hexagonal Ni2Ge (nickel germanide) (space group P63/mmc, hexagonal), at 9 gigapascals; LAK; density of electronic states g(E) within roughly 0.2 eV on either side of the Fermi level 0.536 states/eV per atom
tetragonal intermetallic TaNb2WRu2 (space group P4mm, tetragonal), ε_biax = +1.5% in the (110) plane, all other strains zero; rev-vdW-DF2; density of electronic states g(E) within roughly 0.2 eV on either side of the Fermi level 0.891 states/eV per atom
tetragonal SrCePdO4 (strontium cerium palladium oxide) (space group I4mm, tetragonal); rVV10 (remark: doubtful); density of electronic states g(E) within roughly 0.2 eV on either side of the Fermi level 0.763 states/eV per atom
hexagonal ScZnGe (scandium zinc germanide) (space group P-62m, hexagonal); DFT (PBEsol); density of electronic states g(E) within roughly 0.2 eV on either side of the Fermi level 0.791 states/eV per atom
tetragonal intermetallic SrAl4 (space group I4/mmm, tetragonal), biaxial ε_∥ = +3%, (110) plane; r2SCAN+D4; density of electronic states g(E) within roughly 0.2 eV on either side of the Fermi level 0.267 states/eV per atom
ZrSi (space group Cmmm); DFT (r2SCAN); density of electronic states g(E) within roughly 0.2 eV on either side of the Fermi level 0.419 states/eV per atom
rhombohedral C2SiTa (space group R3m, rhombohedral); DFT (PBEsol); density of electronic states g(E) within roughly 0.2 eV on either side of the Fermi level 0.386 states/eV per atom; average Fermi velocity 3.713 10⁵ m/s
tetragonal SbTeTh (space group P4/nmm, tetragonal); DFT (PBEsol); density of electronic states g(E) within roughly 0.2 eV on either side of the Fermi level 0.484 states/eV per atom
tetragonal CuGaSe2 (copper gallium selenide) (space group P4/mmm, tetragonal); DFT (PBE); density of electronic states g(E) within roughly 0.2 eV on either side of the Fermi level 0.399 states/eV per atom; average Fermi velocity 7.558 10⁵ m/s
cubic Sr2CrReO6 (strontium chromium rhenium oxide) (space group Fm-3m, cubic), biaxial ε_∥ = +2.4%, (110) plane; DFT (PBEsol) (remark: doubtful); density of electronic states g(E) within roughly 0.2 eV on either side of the Fermi level 0.558 states/eV per atom; strain energy per atom 12.20 meV per atom; mean in-plane stress σ_∥ (positive = tensile) 7.290 GPa
NiSc (space group Pm-3m), -1.5% biaxial strain in the (001) plane; DFT (LDA) (remark: doubtful: the k-mesh, or the interpolation on it, may be too coarse); density of electronic states g(E) within roughly 0.2 eV on either side of the Fermi level 0.618 states/eV per atom
VCo2Sn (space group Fm-3m); DFT (LDA); density of electronic states g(E) within roughly 0.2 eV on either side of the Fermi level 0.983 states/eV per atom; average Fermi velocity 1.623 10⁵ m/s; electron spin polarization in an energy window around E_F 71.30 %; highest spin moment of any atom 1.067 μ_B